According to r²SCAN+rVV10, TlO(NO3) (Pcca) has a net magnetic moment μ of 0.00 μ_B/atom.

At the DFT (r2SCAN) level, BaCeNi2N2 (Pmn21) shows a net magnetic moment μ of 0.09 μ_B/atom.